Calculations on ordered Ge0.25Sn0.5Si0.25O2 (Cmm2) with r2SCAN yield a bulk modulus K of 236 GPa.
Calculations on PbSnSeTe (P2_1/m) with HSE06 yield a computed band-gap energy of 0.52 eV.